* BaSr3Ag4Se6 [Cm]: DFT-r2SCAN average electron effective mass 0.19 m_e
* Y$_2$In$_2$BN$_5$ [R$\bar{3}$m]: DFT-PBEsol average electron effective mass 0.14 m_e
* ordered Na$_{0.5}$Li$_{0.5}$CaSb$_{0.25}$As$_{0.25}$P$_{0.5}$ [Pm]: DFT-PBEsol average electron effective mass 0.43 m_e
* SiAsS [P-1]: rev-vdW-DF2 average electron effective mass 0.45 m_e
* Na$_2$AgAuF$_8$ [Fmmm]: r2SCAN+D3(BJ) (remark: doubtful) average electron effective mass 2.23 m_e
* Ca$_2$SeH$_2$ [I4/mmm]: DFT (LDA) average electron effective mass 0.44 m_e
* ordered Sn$_{0.5}$Ge$_{0.5}$Se$_2$ [P$\bar{4}$2c]: DFT-r2SCAN average electron effective mass 0.19 m_e
* ordered Cs$_{0.4}$Na$_{0.6}$H [C2/m]: r2SCAN+SOC (remark: doubtful) average electron effective mass 0.56 m_e
* Na$_2$ZnPbSeS$_3$ [Cm]: DFT-r2SCAN average electron effective mass 0.23 m_e
* FrMgI$_3$ [P6$_3$/mmc]: optB88-vdW average electron effective mass 0.45 m_e
* ordered Ga$_{0.2}$Al$_{0.8}$As$_{0.8}$Sb$_{0.2}$ [Imm2]: DFT-PBEsol average electron effective mass 0.13 m_e
* FrCs$_4$HBr$_4$ [I4/m]: DFT-r2SCAN average electron effective mass 0.62 m_e